First-principles data

Ga-terminated Ti2GaC(0001) with a Ti(0001) overlayer was studied in r²SCAN+rVV10 (remark: this method failed its lab check), where its Young contact angle θ_Y equals 42 deg.
PtCo2V2 (No. 127) was studied in r2SCAN meta-GGA, where its mean spins by Hirshfeld partitioning (Co) equals 0.69 μB.